Simulation summary

Task: estimate the HSE06 result for Ga at a substitutional site complexed with In at a substitutional site in diamond cubic elemental silicon (charge -1, spin 1/2, about C3v symmetry, nucleus: Si with 4 Si at 2.35 to 2.36 Å, 3.65 Å from the atom with the most spin, mean of 3 alike) (remark: the isotropic part lacks core polarization).
Answer: ²⁹Si HFC A_xx (principal value of smallest magnitude) -20.2 MHz, ²⁹Si A-tensor principal component of second-largest magnitude -21.0 MHz and ²⁹Si principal hyperfine coupling constant of largest magnitude -32.2 MHz

Q: What does HSE06 give for an interstitial H atom complexed with an interstitial H atom in alpha-quartz silicon(IV) oxide (space group P3221, no. 154) (charge -1, spin 1/2, about C2 symmetry, nucleus: Si with 2 H at 1.63 Å and 4 O at 1.68 to 1.73 Å, 1.63 Å from the atom with the most spin) (remark: this charge is never the stable one; the isotropic part lacks core polarization)?
A: The ²⁹Si HFC A_xx (principal value of smallest magnitude) is 35.6 MHz, the ²⁹Si A-tensor principal component of second-largest magnitude is 71.2 MHz and the ²⁹Si principal hyperfine coupling constant of largest magnitude is 75.7 MHz.

Q: What does HSE06 give for a Fe-for-Si substitution in 4H-carborundum (4H polytype, charge 0, spin 2, on the hexagonal site of Si, about Cs symmetry, nucleus: Si with 4 C at 1.88 to 1.90 Å, 3.07 Å from the atom with the most spin, mean of 2 alike) (remark: the isotropic part lacks core polarization)?
A: The ²⁹Si HFC A_xx (principal value of smallest magnitude) is -7.62 MHz, the ²⁹Si A-tensor principal component of second-largest magnitude is -8.12 MHz and the ²⁹Si principal hyperfine coupling constant of largest magnitude is -8.94 MHz.

Task: estimate the HSE06 result for a F-for-O substitution complexed with a N vacancy defect in sinoite (disilicon dinitride oxide) (charge +1, spin 1/2, about C1 symmetry, nucleus: Si with 1 O at 1.60 Å and 2 N at 1.70 to 1.73 Å, 3.2 Å from the atom with the most spin) (remark: this charge is never the stable one; the isotropic part lacks core polarization).
Answer: ²⁹Si HFC A_xx (principal value of smallest magnitude) -324 MHz, ²⁹Si A-tensor principal component of second-largest magnitude -325 MHz and ²⁹Si principal hyperfine coupling constant of largest magnitude -410 MHz

Q: What does HSE06 give for a Ga-for-Si substitution in β-trisilicon tetranitride (charge 0, spin 1/2, about Cs symmetry, nucleus: Si with 4 N at 1.72 to 1.77 Å, 1.77 Å from the atom with the most spin, mean of 2 alike) (remark: the isotropic part lacks core polarization)?
A: The ²⁹Si HFC A_xx (principal value of smallest magnitude) is 25.2 MHz, the ²⁹Si A-tensor principal component of second-largest magnitude is 25.3 MHz and the ²⁹Si principal hyperfine coupling constant of largest magnitude is 25.9 MHz.